Computed values

BePb4S5 in Immm was studied in PET-OMAD-S (machine-learned potential) (remark: without LO-TO splitting), where its highest phonon wavenumber at q = 0 (without LO–TO splitting) equals 317 cm^-1.

Within PET-OMAD-S (machine-learned potential), CdZnSeTe in I212121 (at 8 GPa) is found to have a volume of 24.8 A^3/atom.